Simulation summary

| Crystal | Space group | Theory | Density of states within about 0.4 eV of the Fermi level [states/eV per atom] |
|---|---|---|---|
| TaMo2C3 | P-6m2 | PBE | 0.402 |